HSE06 with spin–orbit coupling run on interface of GaN with Ga₀.₈₁₂₅In₀.₁₈₇₅N on GaN(101̄0) finished: electron barrier from the first layer into the second = -0.484 eV, computed first layer's gap = 3.22 eV, computed second layer's gap = 2.48 eV
HSE06 with spin–orbit coupling run on interface of GaAs with GaP on GaAs₀.₅P₀.₅(001) finished: electron barrier from the first layer into the second = -0.00180 eV, hole barrier from the first layer into the second = 0.504 eV, computed first layer's gap = 1.41 eV, computed second layer's gap = 1.91 eV
HSE06 with spin–orbit coupling run on interface of MgSe₀.₀₆₂₅S₀.₉₃₇₅ with Zn₀.₆₈₇₅Hg₀.₃₁₂₅Se on GaAs(001) finished: electron barrier from the first layer into the second = -1.38 eV, hole barrier from the first layer into the second = -1.71 eV, computed first layer's gap = 4.35 eV, computed second layer's gap = 1.26 eV
HSE06 with spin–orbit coupling run on interface of GaSb with Mg₀.₆₈₇₅Cd₀.₃₁₂₅Se on GaSb(110) (remark: this method failed a lab check: barrier for electrons) finished: electron barrier from the first layer into the second = -0.160 eV
HSE06 with spin–orbit coupling run on interface of In₀.₉₃₇₅Al₀.₀₆₂₅As₀.₉₃₇₅Sb₀.₀₆₂₅ with In₀.₆₈₇₅Ga₀.₃₁₂₅As₀.₇₅Sb₀.₂₅ on GaSb(001) finished: electron barrier from the first layer into the second = 0.00427 eV, hole barrier from the first layer into the second = -0.204 eV, computed first layer's gap = 0.298 eV, computed second layer's gap = 0.0984 eV
HSE06 with spin–orbit coupling run on interface of GaP₀.₈₁₂₅As₀.₁₈₇₅ with AlAs on GaAs(001) finished: electron barrier from the first layer into the second = -0.0187 eV, hole barrier from the first layer into the second = 0.357 eV, computed first layer's gap = 1.63 eV, computed second layer's gap = 1.97 eV
HSE06 with spin–orbit coupling run on interface of Ga₀.₉₃₇₅In₀.₀₆₂₅As with Al₀.₀₆₂₅Ga₀.₉₃₇₅As₀.₇₅Sb₀.₂₅ on GaAs(001) finished: electron barrier from the first layer into the second = 0.158 eV, hole barrier from the first layer into the second = -0.323 eV, computed first layer's gap = 1.19 eV, computed second layer's gap = 1.03 eV
HSE06 with spin–orbit coupling run on interface of Sn₀.₀₆₂₅Ge₀.₉₃₇₅ with AlAs on Ge(110) (remark: this method failed a lab check: barrier for electrons) finished: electron barrier from the first layer into the second = 0.0832 eV